Computed values

- 4H-SiC, defect pair of the carbon vacancy and a phosphorus atom occupying a silicon lattice site (V_C–P_Si), 4H polytype, charge +2, spin 1/2, on the quasi-cubic site of C and the quasi-cubic site of Si, about C3v symmetry, nucleus: C with 4 Si at 1.85 to 1.90 Å, 4.87 Å from the atom with the most spin, mean of 3 alike: r2SCAN on HSE06 geometries (remark: in a test radical the isotropic part was over 25% off the all-electron value) A_iso(¹³C) 16.0 MHz, b(¹³C) (where A∥ = a + 2b) 2.99 MHz
- cubic diamond (C), defect pair of interstitial carbon and interstitial carbon (C_i–C_i), charge -1, spin 1/2, about C1 symmetry, nucleus: C with 3 C at 1.49 to 1.54 Å, with the most spin: hybrid DFT (HSE06) A_iso(¹³C) 246 MHz, b(¹³C) (where A∥ = a + 2b) 37.1 MHz, Voronoi spin population of the atom 0.342 electrons, atomic s spin population ρ_s (PAW sphere) 0.039 electrons, site-projected net spin of p character (PAW sphere) 0.206 electrons